Simulation summary

- Cs₂SiP₂ (space group Ibam, No. 72): r2SCAN (remark: without LO-TO splitting) top zone-centre optical mode 471 cm-1
- HgZnCd₂Te₄ (space group Pmm2, No. 25): Stillinger-Weber (force field) average volume per atom 32.4 Å3/atom
- SrZrPd₂ (space group P4/mmm, No. 123): PBEsol (remark: doubtful) average Fermi velocity 4.038 10⁵ m/s
- Sb4AlNAs4 (space group I-4), +1% uniaxial strain along [110]: PET-OMAD-S (machine-learned potential) (remark: doubtful: the cells may differ in a second way, such as a distortion that only some of them made, so their differences needn't come from the stated change; without LO-TO splitting) top zone-centre optical mode 377 cm-1
- Ag2CuSbTe4 (space group I-42m): LDA electronic DOS in a window of about ±0.2 eV centered on the Fermi energy 0.466 states/eV per atom
- Hf₅Si (space group R32, No. 155), in the Ti₅Si lattice: HSE06 calculated band gap 0.00 eV
- CdAg2SnS4 (space group I-4): r²SCAN+rVV10 harmonic mean of the directional hole effective masses 0.375 mₑ
- CdBr₃ (space group C2, No. 5): PBEsol mean bond length between the Cd site and its 4 nearest neighbours 2.603 angstrom